Simulation summary

Within r2SCAN+rVV10, a gain peak (mostly the antisymmetric C-H stretch of CH3 bonded to Al) in the infrared difference spectrum (after less before, reacting groups only, field normal to the surface, 20 cm-1 line width) of the step Si-H* + AlMe3 → Si-AlMe2* + CH4 on H-terminated Si(100)-(2×1) (one H per dimer atom) (lateral cell size 1.2 nm²) (remark: not checked against measurements; this method's intensities are noisy on Si and Ge, and weak ones by twofold or more; the product may have lower forms) is found to have an increase in infrared intensity per cell (equivalent single line of the same height) of 18 km/mol.